r2SCAN meta-GGA run on Ti3GeO8 (P2/m) finished: magnetization M = 0.00 μB/atom
r2SCAN meta-GGA run on perovskite BiO3Sr finished: high-frequency relative permittivity = 6.97, minimum optical phonon frequency at q = 0 = 60 1/cm, highest phonon frequency at Γ with the non-analytical term correction = 556 1/cm
r2SCAN meta-GGA run on Ni20OSi12 (No. 162), spin-paired calculation finished: E_form = -0.46 eV per atom
r²SCAN+rVV10, averaged at 300 K run on F6HfZn (No. 148) finished: avg. m_h* = 3.36 mₑ
an optimally tuned hybrid run on titanyl sulfate (No. 62) finished: calculated bandgap = 4.35 eV
r²SCAN+U run on O8SrV4 (No. 12), element: O, face: (1 1 -2) finished: surface oxygen vacancy formation energy = 3.95 eV
r2SCAN meta-GGA run on CrGaSe3 (No. 62) finished: maximum atomic magnetic moment μ_max = 2.94 Bohr magnetons, saturation magnetic polarisation J_s = 0.00 T, E(lowest non-FM order) − E(FM) = -3 meV per magnetic atom
HSE06 hybrid DFT run on AgHoTe2 (No. 113) (remark: 4f levels left out) finished: calculated direct band gap = 1.46 eV, bandgap calculated with spin–orbit coupling (SOC) = 1.38 eV
r²SCAN+rVV10 run on CdMg3Se4(120) (No. 31) finished: specific surface energy = 0.55 J m⁻²
r²SCAN+rVV10 run on Mg3SeTe2 (No. 9), carbon at an interstitial site finished: E_bind (single C interstitial) = -5.10 eV, relaxation volume of one C interstitial = 13.1 Å³, ΔM_tot of the cell on adding one C atom = 2 Bohr magnetons
r2SCAN meta-GGA run on Fe3Ga4V9 (No. 6) finished: energy cost of the most favourable interchange of two atoms of different species = -0.23 eV
r2SCAN meta-GGA run on scheelite-type KO4Os finished: E_form = -1.41 eV per atom
r2SCAN meta-GGA run on AuInMg(331) (No. 216) finished: specific surface energy = 0.86 J m⁻²
r²SCAN+rVV10 run on BMoTi(010) (No. 63) finished: specific surface energy = 3.05 J m⁻²
r²SCAN+rVV10 run on Hf2IrOs(110) (No. 225) finished: specific surface energy = 2.13 J m⁻²
r²SCAN+rVV10 run on Pb31Se32V (No. 221) finished: density = 8.15 g/cm3, energy relative to competing phases = 16 meV atom⁻¹, energy of cohesion = 3.60 eV per atom
r2SCAN meta-GGA run on IrO6Y2 (No. 14) finished: elongation of the crystal's equilibrium form = 1.04, equilibrium crystal shape (ECS) flatness = 1.12, surface area fraction of the dominant form on the equilibrium crystal shape = 44 %, weighted surface energy of the Wulff shape = 0.831 J m⁻², ΔE_f (5 nm particle) = -2.375 eV per atom
r²SCAN+rVV10 run on Mg2CdS3 (Fdd2) (remark: no self-trapped carrier was found) finished: hole self-trapping energy = 0.00 eV
r2SCAN meta-GGA run on CeCo2Si2 (No. 139) finished: magnetization M = 0.09 μB/atom
HSE06 hybrid DFT run on CaO7Ti2Zr (No. 2) finished: calculated direct band gap = 4.69 eV
HSE06 hybrid DFT run on O10Sn2Ti3 (No. 136) finished: calculated direct band gap = 3.48 eV
G₀W₀@r²SCAN (with r²SCAN's spin-orbit coupling added) run on Ga2GeMgN4 (No. 31) finished: smallest direct bandgap in single-shot GW (G₀W₀) with spin–orbit effects = 3.99 eV, calculated E_g,dir − E_g (G0W0+SOC) = 0.00 eV
r2SCAN meta-GGA run on O5SiV2(112) (No. 141) finished: specific surface energy = 1.55 J m⁻²
DFT (PBEsol) run on PSbTh2(10-14) (No. 166) finished: specific surface energy = 0.89 J m⁻²
r²SCAN+rVV10 run on As2SbSr3 (No. 189) finished: magnetization M = 0.00 μB/atom
r²SCAN+U run on MgNi4O8 (No. 44) finished: bulk modulus = 148 GPa
r2SCAN meta-GGA run on samarium orthoantimonate(100) (No. 14) (remark: 4f levels left out) finished: ionization potential (IP) = 5.67 eV
r2SCAN meta-GGA run on Fe5Pt (Cmmm), (001) surface finished: O adsorption energy (r2SCAN) = -1.251 eV
r2SCAN meta-GGA run on AlBe4Cr (No. 164) finished: E_form = -0.12 eV per atom
r2SCAN meta-GGA run on L12 MnPt3 (No. 221) finished: density = 17.80 g/cm3, energy relative to competing phases = -41 meV atom⁻¹, energy of cohesion = 5.58 eV per atom, DOS at E_F = 0.72 per eV per atom
r²SCAN+rVV10 run on Rh5Te8 (No. 164) finished: shear elastic modulus = 34 GPa, E = 90 GPa
r2SCAN meta-GGA run on Ge3PdY3 (No. 44) finished: bulk modulus = 88 GPa